tetragonal ordered Sn0.5Ge0.5O (P4/nmm), neutral V_{O} defect (next to 4 Ge), 32-atom cell, from the pure elements by LDA (remark: doubtful: it includes the strain energy of another functional's geometry) -> formation energy 4.50 eV
Sn3Ge (P-4m2), neutral Sn interstitial, under -1.6% of biaxial strain in the (001) plane, 32-atom cell, Ge-rich by PBEsol -> formation energy 1.81 eV